- low-density amorphous InGaZnO<sub>4</sub> (4.75 g/cm³), In atom (bonded to 5 O at 2.03 to 2.20 Å), defect-free quenched configuration #7: HSE06 on r2SCAN geometries (remark: such values missed their lab check, which had only other elements; a learned potential made the glass) ¹¹⁵In quadrupolar coupling constant C_Q 173 MHz